Calculated properties

r2SCAN meta-GGA predicts that NbCuNi6 (Cmmm) (biaxially strained by -1% in the (001) plane) has an average volume per atom of 11.3 Å^3/atom.

r2SCAN+D3(BJ) gives C2BiSbO6 (R3m) an average volume per atom of 13.1 Å^3/atom.